At the GGA-PBEsol level, Al<sub>6</sub>PSb<sub>5</sub> (space group Pm, #6) shows a formation energy per atom of -0.15 eV atom⁻¹.

At the LAK level, ordered In<sub>0.5</sub>Ga<sub>0.5</sub>P (space group P3m1, #156) (remark: doubtful: it includes the strain energy of another functional's geometry) shows a formation energy per atom of -0.46 eV atom⁻¹.

According to GGA-PBE, AlZrNi<sub>2</sub>In (space group Cmmm, #65) (remark: doubtful: it includes the strain energy of another functional's geometry) has a formation energy per atom of -0.35 eV atom⁻¹.

According to GGA-PBE, La<sub>3</sub>SeS<sub>2</sub> (space group Immm, #71) has a formation energy per atom of -2.10 eV atom⁻¹.

According to GGA-PBE, ordered Ge<sub>0.375</sub>Si<sub>0.625</sub> (space group Pm, #6) has a formation energy per atom of 0.02 eV atom⁻¹.

According to GGA-PBEsol, FeTeS (space group Pmn2<sub>1</sub>, #31) has a formation energy per atom of -0.40 eV atom⁻¹.

According to GGA-PBEsol, Mg<sub>4</sub>Zn<sub>3</sub>CdTe<sub>8</sub> (space group R3m, #160) has a formation energy per atom of -0.59 eV atom⁻¹.

At the GGA-PBE level, Mo<sub>2</sub>CoS<sub>4</sub> (space group C2/m, #12) shows a formation energy per atom of -0.63 eV atom⁻¹.